## Ta-Al compound TaAl in P63/mmc, neutral tantalum self-interstitial, 36-atom cell
r²SCAN results
maximum atomic displacement in the host lattice: 1.825 Å

## Sc-Zr-Ir compound Sc2ZrIr9 in P4/mmm, neutral interstitial nitrogen atom, 24-atom cell
r²SCAN results
maximum atomic displacement in the host lattice: 0.110 Å

## KHBrI in Pm, neutral potassium self-interstitial, 48-atom cell
PBEsol results
maximum atomic displacement in the host lattice: 1.994 Å

## iron cobalt silicide Fe3CoSi4 in R3, neutral silicon-on-cobalt antisite, 32-atom cell
PBEsol results
maximum atomic displacement in the host lattice: 0.151 Å

## Ag7Cu in I4/mmm, neutral O interstitial, 32-atom cell
r²SCAN results
maximum atomic displacement in the host lattice: 0.270 Å

## ruthenium silver bismuth oxide RuAgBi2O6 in R3, neutral interstitial hydrogen atom, 30-atom cell
r²SCAN results
maximum atomic displacement in the host lattice: 0.256 Å

## Sc-Au-Cu-Zn compound Sc3Au2CuZn3 in P31m, neutral interstitial hydrogen atom, 27-atom cell
r²SCAN results
maximum atomic displacement in the host lattice: 0.151 Å

## cesium gold oxide Cs3AuO in P63/mmc, neutral oxygen self-interstitial, 30-atom cell
r²SCAN results
maximum atomic displacement in the host lattice: 0.713 Å

## barium strontium aluminum oxide BaSrAl4O8 in Imm2, neutral interstitial hydrogen atom, 28-atom cell
PBEsol results
maximum atomic displacement in the host lattice: 0.283 Å

## NbW3S7Se in P3m1, neutral S interstitial, 36-atom cell
r2SCAN+D3(BJ) results
remark: doubtful: the cells may differ in a second way, such as a distortion that only some of them made, so their differences needn't come from the stated change
maximum atomic displacement in the host lattice: 1.558 Å

## Ca-Pd-In compound CaPdIn in P31m, neutral interstitial hydrogen atom, 27-atom cell
r²SCAN results
maximum atomic displacement in the host lattice: 0.118 Å

## HfTaS2Te2 in P3m1, neutral hafnium vacancy, 24-atom cell
r2SCAN+D3(BJ) results
maximum atomic displacement in the host lattice: 0.258 Å

## Sr-La-Al compound SrLa3Al8 in Cm, neutral lanthanum self-interstitial, 36-atom cell
r²SCAN results
maximum atomic displacement in the host lattice: 0.790 Å

## In2Al3P2As3 in C2, neutral phosphorus self-interstitial, 30-atom cell
HSE06 results
maximum atomic displacement in the host lattice: 1.173 Å

## V-Ir-Rh compound VIrRh2 in P4/mmm, neutral interstitial carbon atom, 32-atom cell
r²SCAN results
maximum atomic displacement in the host lattice: 0.109 Å

## potassium niobium ruthenium oxide K2NbRuO6 in Fm-3m, neutral interstitial hydrogen atom, 40-atom cell
r²SCAN results
maximum atomic displacement in the host lattice: 0.135 Å

## V-Zn-Ga compound VZn2Ga in P4/mmm, neutral interstitial oxygen atom, 32-atom cell
r²SCAN results
maximum atomic displacement in the host lattice: 0.195 Å

## Ga3PAs2 in Pm, neutral phosphorus self-interstitial, 24-atom cell
r²SCAN results
maximum atomic displacement in the host lattice: 1.281 Å

## CsCl-type CaPd, neutral interstitial hydrogen atom, 32-atom cell
r²SCAN results
maximum atomic displacement in the host lattice: 0.088 Å

## ScVP2O8 in C2/m, neutral vanadium self-interstitial, 36-atom cell
r²SCAN results
maximum atomic displacement in the host lattice: 0.192 Å

## AgNi2AsO6 in R3, neutral arsenic self-interstitial, 40-atom cell
HSE06 results
remark: doubtful: a label or description may not fit the structure that was computed
maximum atomic displacement in the host lattice: 2.299 Å

## TaC in I4/mmm, neutral N interstitial, under -1.6% of biaxial strain in the (001) plane, 32-atom cell
PBEsol results
maximum atomic displacement in the host lattice: 0.237 Å

## gallium aluminum phosphide Ga4AlP5 in R3m, neutral interstitial xenon atom, 40-atom cell
r²SCAN results
maximum atomic displacement in the host lattice: 1.563 Å

## BeHg6Te7 in R3, neutral Be interstitial, 28-atom cell
PBEsol results
maximum atomic displacement in the host lattice: 1.401 Å